Q: What does r2SCAN + T-matrix and Boltzmann transport give for a Mn_Ga center in monoclinic Ga₂O₃ (Ga octahedral site, q=+1, 3 unpaired spins, no phonon scattering by free carriers, 1E20 cm-3, average over directions) (remark: this method missed its lab check on dopants that give free carriers; the defect's scattering is probably a little low; leaves out scattering by the defect's spin or reorientation; probably a little high, from the phonon mesh)?
A: The κL reduction at 300 K is 4.8 % and the 300 K thermal resistivity rise due to defects is 2.7 m K/kW.

Q: What does DD-PBE0 on HSE06 geometries give for the Cl_O-Ta_Zr associate in monoclinic O₂Zr (P2₁/c) (charge -1, spin 1/2, on the O site with 3 Zr at a mean 2.09 Å, about C1 symmetry, nucleus: Ta with 6 O at 2.09 to 2.32 Å and 1 Cl at 2.39 Å, part of the defect and with the most spin) (remark: transition-metal guests' couplings missed their lab check; this charge is never the stable one; much of the isotropic part may be the PAW potential's error; the PAW potential made test molecules' isotropic parts too large; the orbital term is left out, and may be large; the isotropic part lacks core polarization)?
A: The isotropic hyperfine interaction parameter for tantalum-181 is -523 MHz.

Task: estimate the r2SCAN+rVV10 result for monoclinic (P21/c) Hf0.5Zr0.5O2 with Sc on 6.25% of the cation sites and Cl on 3.12% of the anion sites (stress-free, one quasi-random Hf15Zr15Sc2O62Cl2 cell).
Answer: effective coordination number around Sc 6.0, average first-shell bond length of Sc 2.141 Å, effective coordination number around Hf 6.7, average first-shell bond length of Hf 2.132 Å, effective coordination number around Zr 6.6 and average first-shell bond length of Zr 2.146 Å

Q: What does r2SCAN give for Ta migration by the interstitial mechanism in Ni2Si (Pnma) (axes b < a < c) (remark: not checked against measurements; the whole cell distorts, so it may depend on the cell's size)?
A: The activation energy for migration in the [010] direction is 1.85 eV, the 3D migration barrier is 2.46 eV and the formation energy of the highest transition state for Ta migration, referenced to bulk Ta is 5.65 eV.

Q: What does r2SCAN with half a core hole give for an O atom (neighbours Ga at 1.84 Å (which has 4 O), Ga at 1.88 Å (5 O), Zn at 1.97 Å (4 O)) in gallium zinc oxide (amorphous, 2 Ga per 1 Zn) (pristine structure from quench run 2, 1 eV line broadening, absolute energy scale set by the measured peak of ZnO) (remark: such values missed their lab check; a learned potential made the glass)?
A: The X-ray absorption onset E_onset at the O K edge (0.25 Mb criterion) is 532.46 eV, the O K-edge XAS centroid (528–548 eV) is 539.17 eV, the O K-edge XAS peak position (1st of 2 peaks) is 536.2 eV and the O K-edge XAS peak position (peak 2 of 2) is 538.0 eV.

Q: What does r2SCAN with a full core hole give for an O atom (neighbours Ga at 1.88 Å (which has 4 O), Zn at 1.93 Å (4 O), Zn at 2.00 Å (4 O), In at 2.39 Å (6 O)) in amorphous In-Ga-Zn oxide (In:Ga:Zn = 4:1:1) (defect-free, quenched sample 7, 1 eV broadening, energy scale calibrated to ZnO's measured peak) (remark: not checked against measurements; a learned potential made the glass)?
A: The O K-edge XANES peak height (absolute cross section, peak 1 of 3) is 1.08 Mb, the O K-edge XANES peak height (absolute cross section, 2nd of 3 peaks) is 0.99 Mb and the O K-edge NEXAFS cross section at the 3rd of 3 maxima is 0.38 Mb.

Q: What does harmonic transition-state theory on rev-vdW-DF2 give for the reaction MoO2(acac)2* → MoO2(CH3C(O)CC(CH3)O)(acac)* + H* on Mo(110) precovered with 9.1 CO per nm² (1.75 nm² cell, acac: acetylacetonate) (remark: this method missed its lab check on clean surfaces' barriers; may be too fast, as any rise to the separated fragments isn't counted)?
A: The log10 of the rate constant of the forward reaction in s⁻¹ at 200 °C is 7.0, the log10 of the rate constant of the forward reaction in s⁻¹ at 300 °C is 8.0, the log10 of the rate constant of the forward reaction in s⁻¹ at 400 °C is 8.7 and the log10 γ (reaction probability per gas-phase collision with the surface, no blocking by the layer, 300 °C) is 0.0.

Q: What does detailed balance with unit sticking on r2SCAN+rVV10//rev-vdW-DF2 give for Cu(hfac)(vtms) adsorbed on Al/Cu-terminated η2-CuAl(001) (axes b < c < a) (hfac: hexafluoroacetylacetonate, vtms: vinyltrimethylsilane, SiC5H12) (remark: the same calculation in rev-vdW-DF2 missed its lab check on binding energies)?
A: The lg(k_des/s⁻¹) at T = 200 °C is -23.0, the lg(k_des/s⁻¹) at T = 300 °C is -15.7 and the lg(k_des/s⁻¹) at T = 400 °C is -10.6.

Q: What does r2SCAN give for interstitial Cl diffusion in titanium carbide (TiC) (Fm-3m) (kick-out configuration with Cl in place of C at the energy minimum, taken at the highest saddle for 3D migration, with 4 Ti and 2 C around Cl and host C away from the lattice positions)?
A: The lower Cl vibrational frequency ħω normal to the jump path in a rigid host lattice is 26 meV and the vibrational quantum of Cl for the higher of two modes orthogonal to the reaction coordinate (rigid host) is 78 meV.

Task: estimate the PBEsol on rescaled r2SCAN geometries result for B migration by the interstitial mechanism in V2N (P-31m) (remark: not checked against measurements; the lowest interstitial has a host atom off its site, which may take a high barrier to reach; in the undisturbed crystal it would dissolve less, bind to vacancies more strongly and perhaps move faster).
Answer: classical (001) in-plane migration barrier (no ZPE) 2.37 eV and activation energy for migration in the (001) plane including r2SCAN zero-point energy 2.34 eV

Task: estimate the ωB97M-V/C-PCM//B3LYP-D4 result for aqueous hydrolysis of the silicon–nitrogen bond by H2O in silicon nitride modeled as the SiF₃-NHSiH₃ cluster (in water alone, 1 additional explicit solvent water, associative mechanism) (remark: this method missed its lab check).
Answer: G(reactant complex) − G(separated reactants) at 25 °C 18.2 kJ/mol, G_rel of the 1st TS (forming Si–O bond, 25 °C, zero at separated reactants) 19.2 kJ/mol, Gibbs free energy at 25 °C of adduct intermediate Int1 referenced to the infinitely separated reactants 14.1 kJ/mol, G_rel of the 2nd TS (2 H transfers, T = 25 °C, zero at isolated reactants) 67.4 kJ/mol, ΔG(IM2) relative to isolated reactants (adduct, T = 25 °C) -20.4 kJ/mol and G(product complex) − G(separated reactants) at 25 °C -42.5 kJ/mol

Q: What does harmonic transition-state theory on optB88-vdW//rev-vdW-DF2 give for the reaction Rh(acac)(CO)2* → Rh(CO)2* + acac* on Rh(211) precovered with 11.2 B per nm² (1.78 nm² cell, acac: acetylacetonate) (remark: the same calculation in rev-vdW-DF2 missed its lab check on clean surfaces' barriers; the surface itself rearranges; no saddle, and the path may rise further; may be too fast, as any rise to the separated fragments isn't counted)?
A: The log10 of the rate constant of the forward reaction in s⁻¹ at 200 °C is 4.4, the log10 of the rate constant of the forward reaction in s⁻¹ at 300 °C is 5.9 and the log10 of the rate constant of the forward reaction in s⁻¹ at 400 °C is 7.0.

Q: What does PBEsol on HSE06 geometries give for Be on C's site next to Sn on C's site in C (Fd-3m) (charge +1, spin 1/2, about Cs symmetry, nucleus: C with 4 C at 1.50 to 1.55 Å, 1.5 Å from the atom with the most spin, mean of 2 alike)?
A: The isotropic HFCC for ¹³C is -4.52 MHz, the dipolar part of the ¹³C hyperfine interaction, (A∥ − A_iso)/2 is 1.22 MHz and the N↑ − N↓ in the atom's Voronoi cell is 0.006 electrons.

Task: estimate the r2SCAN with half a core hole result for an O atom (neighbours Ga at 1.88 Å (which has 5 O), Zn at 1.97 Å (4 O), Zn at 2.01 Å (4 O), Ga at 2.06 Å (5 O)) in a-InGaZnO (In:Ga:Zn = 2:3:1) (pristine structure from quench run 5, 1 eV line broadening, absolute energy scale set by the measured peak of ZnO) (remark: such values missed their lab check; a learned potential made the glass).
Answer: X-ray absorption onset E_onset at the O K edge (0.25 Mb criterion) 532.82 eV, O K-edge XAS centroid (528–548 eV) 539.50 eV, O K-edge XAS peak position (1st of 4 peaks) 534.8 eV, O K-edge XAS peak position (peak 2 of 4) 537.1 eV, O K-edge photoabsorption peak location (no. 3 of 4) 540.9 eV and X-ray absorption peak energy Ep (O K edge, 4th of 4 peaks) 545.9 eV

Q: What does DD-PBE0 on r2SCAN geometries give for interstitial Ge in amorphous La₂O₃ (EF at midgap) (remark: not checked against measurements; a learned potential made the glass; this method may prefer other sites)?
A: The most stable charge state is 2 e.

Q: What does PBEsol on HSE06 geometries give for Hf on Mg's site in MgO (Fm-3m) (charge 0, spin 1, about C2h symmetry, nucleus: Hf with 6 O at 2.19 to 2.22 Å, part of the defect and with the most spin) (remark: another electronic state than HSE06's; not a gapped ground state in this method)?
A: The N↑ − N↓ in the atom's Voronoi cell is 0.848 electrons.

Task: estimate the PBEsol on HSE06 geometries result for an O vacancy (charge 0; 4.1 Å into the amorphous SiO2 from the interface at the N face (000-1) of GaN; nearest its centre are Si at 1.2 Å, Si at 1.5 Å and O at 2.1 Å) in a stack of SiO₂ on polar-face GaN (remark: atoms' shifts narrowly missed their lab check; one small model of the interface).
Answer: change in initial-state Si 2p binding energy caused by the defect at one atom 1.2 Å from its centre -0.26 eV, change in initial-state Si 2p binding energy caused by the defect at one atom 1.5 Å from its centre -0.29 eV, change in initial-state O 1s binding energy caused by the defect at one atom 2.1 Å from its centre 0.09 eV, change in initial-state O 1s binding energy caused by the defect at one atom 2.2 Å from its centre 0.00 eV, change in initial-state O 1s binding energy caused by the defect at one atom 2.5 Å from its centre 0.04 eV and defect-induced O 1s XPS binding energy shift in the initial-state approximation, averaged over the 2 atoms forming the lower-valued of 2 sets located 2.6 Å from the center of the defect -0.03 eV

Task: estimate the HSE06 ΔSCF on r2SCAN+rVV10 geometries result for an F atom (in HF, which has no bond to the surface; bonded to H; accepting 2 H bonds from O, donating an H bond to O) of reacted atomic F (turned into HF (with H from the slab, with no bond to the surface)) on (101) surface of α-cristobalite SiO₂ with a single-silanol density of 4.9 nm⁻² (coverage = 0.61/nm2) (remark: not checked against measurements; other products may be lower; less sure, as electrons probably drifted into a level that the hole pulls down).
Answer: ΔBE(F 1s) vs. F bonded to H in HF(g) -1.77 eV

Task: estimate the HSE06 on r2SCAN geometries result for an O atom (bonded to 1 In and 3 Zn; 2.81 Å from the defect) at interstitial H (charge -1; as H on metal; nearest metals Zn at 1.6 Å, Zn at 1.8 Å, Zn at 2.2 Å, Zn at 3.3 Å and Zn at 3.3 Å) in indium zinc oxide (amorphous, 1 In per 5 Zn) (remark: such values missed their lab check; a learned potential made the glass; usually not the lowest form at this charge; includes a lasting rearrangement of the glass).
Answer: ¹⁷O C_Q -1.69 MHz

Task: estimate the r2SCAN+rVV10 result for Pd_3 on TiN(111):F, with F in all sites of the next N layer (most favorable adsorption geometry found, cluster unreacted with the surface) (remark: this method missed its lab check; rests on an intact structure that is metastable against reacting with the surface; this method wrongly makes the bulk metal magnetic; an idealized termination).
Answer: excess energy per atom relative to the bulk metal 2.72 eV

Task: estimate the r2SCAN+rVV10 result for the band of the antisymmetric N-H stretch of hydrogen-bonded NH2 bonded to Si (4 modes per cell) at the reacting site before the step N-H* + Hf(NMe2)4 → N-Hf(NMe2)3* + HNMe2 on (10-10) face of beta-Si₃N₄ carrying 4.5 NH₂ sites and 4.5 NH sites per nm² (supercell cross-section 1.3 nm²).
Answer: average length of the stretching bonds 1.015 Å and bond-projected interatomic force constant in Cartesian coordinates 40.3 eV/Å²

Task: estimate the DD-r2SCAN result for the Mn_Ga-Sn_Ga associate in α-GaN (M_tot = 4 μ_B at q = +1, M_tot = 5 μ_B at q = 0) (remark: such values missed their lab check).
Answer: Eem for electron capture at q = +1 (vertical, if radiative) 1.59 eV, optical ionization energy (vertical) for electron detrapping from charge 0 2.96 eV, Eem^vert (h⁺ capture, initial q = 0) 0.73 eV and vertical photoionization energy for hole emission from charge state +1 2.10 eV

Task: estimate the PBEsol result for P diffusion along the coincidence interface of Rh(111) with β-Si3N4(0001) (matched at 25:3 surface cells, rotated by 30°, Si3N4 strained by 2% and 2%) (remark: the same calculation in r2SCAN missed its lab check; an idealized interface).
Answer: activation energy for diffusion along [-101] (including any defect formation energy) 2.13 eV, activation energy for diffusion along [1-21] (including any defect formation energy) 2.13 eV, activation energy in the easiest direction minus the bulk value -0.39 eV and minimum Qgb plus segregation energy, relative to lattice diffusion -2.18 eV

Task: estimate the rev-vdW-DF2 result for one adsorbed V atom on the bare (110) surface of RuAl (remark: functionals disagree on its spin).
Answer: adatom–Ru bond length (shortest) at the most stable site 2.18 Å, zad − z_top(clean) at the lowest-energy site 1.57 Å, Bader charge at the lowest-energy site 0.36 e and abs(ms) of the adatom from Hirshfeld partitioning, lowest-energy adsorption site 0.00 Bohr magnetons